Computed values

gaseous In(SH)2⁺, singlet, cation of: bis(sulfanyl)indium by ωB97X-D3(BJ) -> In-S distance (center to ligand) 2.280 Å, S-In-S angle 178 degrees